Crystal	Space group	System	Theory	Result
Zn₂LaCP	P4mm	-	PBE	volume 19 Å³ per atom
LuVS₄	I4₁/amd	Ti-on-vanadium substitution (Ti_V), 1 in 6	PBEsol	substitution energy -0.2 eV
TaWSi₄	C2/m	-	r2SCAN	density of states within about 0.4 eV of the Fermi level 0.236 states/eV per atom
AlIn2Ga2P5	I-4m2	-	PBE	hole mass (harmonic mean over directions) 0.204 m_e; shear modulus (Hill average) 40.43 GPa; Young's modulus (Hill average) 101.7 GPa; elastic constant C11 131.5 GPa; elastic constant C12 26.53 GPa; elastic constant C13 51.59 GPa